Computed values

With HSE, we obtain for MnOs6Ga in P-6m2 a near-Fermi-level density of states (DOS, window half-width ≈ 0.2 eV) of 0.769 states/eV per atom. Calculations on Ti2Rh4Ni2B in I4/mmm (+1% uniaxial strain along [110]) with HSE yield a near-Fermi-level density of states (DOS, window half-width ≈ 0.2 eV) of 0.483 states/eV per atom, an E_strained − E_unstrained of 0.769 meV atom⁻¹ and a uniaxial stress σ (positive in tension) of 1.999 GPa. With MS-PBEl, we obtain for monoclinic Ta4Pd3Au in Pm a near-Fermi-level density of states (DOS, window half-width ≈ 0.2 eV) of 0.677 states/eV per atom. Calculations on trigonal Y3PdCd2 in P-3m1 with TM yield a near-Fermi-level density of states (DOS, window half-width ≈ 0.2 eV) of 0.631 states/eV per atom.